HSE predicts that silver at the molybdenum position (Ag_Mo) in 2H-MoS2 (P63/mmc, no. 194) has a closest silver–sulfur distance, charge state 0 of 2.47 angstrom, a Δr(Ag) from the lattice site, q = 0 of 0.19 angstrom, a closest silver–sulfur distance, charge state -1 of 2.46 angstrom, a Δr(Ag) from the lattice site, q = -1 of 0.29 angstrom, a closest silver–sulfur distance, charge state -2 of 2.49 angstrom and a Δr(Ag) from the lattice site, q = -2 of 0.28 angstrom.